Calculated properties

Crystal, Symmetry, Theory, Remark, Formation energy referenced to the Pmm2 phases of Cu₃Ag₃Sn₂ and Ag₃Pd₃Sn₂ [meV/atom]
CuAg6Pd5Sn4, Fmm2, r2SCAN+rVV10, doubtful: it includes the strain energy of another functional's geometry, -13.33